Simulation summary

NiAgAl₂ (R-3m, no. 166), (11-20) surface, d_slab = 8.4 Å by PBE => work function 4.28 eV
TiSn2S3Se3 (P3m1) by r2SCAN (remark: doubtful: it includes the strain energy of another functional's geometry) => formation energy -0.75 eV/atom
m-GaTe, nanosheet, 1 monolayer by r2SCAN+D3(BJ) => ionization potential 5.16 eV [experiment: GaTe (C2/m): ionisation energy = 4.95 eV]
RuCoGaAl (P4mm, no. 99) by PBE => formation energy -0.45 eV/atom
romarchite (SnO) by LDA+SOC => density of states within about 0.4 eV of the Fermi level 0.054 states/eV per atom
Fe₄CoPt₅ (P4/mmm, no. 123), (110) surface, d_slab = 7.6 Å by PBEsol => work function 5.10 eV
In₂PAs (I-42d, no. 122), (110) surface, d_slab = 4.3 Å by r2SCAN => surface energy 0.52 J/m2
TiSiO₄ (I4₁md, no. 109) by PBE => volume 9.3 Å³/atom
V₃CrO₈ (Cmmm, no. 65) by PBEsol => density of states within about 0.4 eV of the Fermi level 0.463 states/eV per atom, spin polarisation near the Fermi level 66.28 %, largest spin moment on one atom 1.997 μB
cristobalite SiO₂ (P4₁2₁2, no. 92), Heᵢ⁰, supercell of 24 atoms, under silicon-rich conditions by MACE-MPA-0+D3(BJ) (machine-learned potential) => formation energy 0.17 eV
K₃AgCr₂O₈ (P-3m1, no. 164) by PET-OMat-S (machine-learned potential) => volume 16.7 Å³/atom
Ga₃AlN₄ (C2/m, no. 12), (010) surface, d_slab = 7.5 Å by PBE => mean distance to the nearest neighbour 2.018 Å, distance between the film's outermost nuclei 5.896 Å, shortest distance between two atoms 1.933 Å